DFT results

Formula, Symmetry, Case, Theory, Result
B3InN4, "P-43m, cubic", at 6 GPa, HSE06+BSE, binding energy of the first direct exciton 0.278 eV; refractive index n at 589 nm with electron-hole interaction 2.371
CaTlSbBr2Cl4, C2, +3% uniaxial strain along [001], HSE06+BSE, binding energy of the first direct exciton 0.733 eV; lowest bright exciton energy 3.134 eV; refractive index n at 589 nm with electron-hole interaction 2.324
BaO8TiV2, "P-3m1, trigonal", -, HSE06+BSE, binding energy of the first direct exciton 0.766 eV; refractive index n at 589 nm with electron-hole interaction 2.253
BBaCaFO3, "P-6, hexagonal", -, HSE06+BSE, binding energy of the first direct exciton 0.727 eV; refractive index n at 589 nm with electron-hole interaction 1.757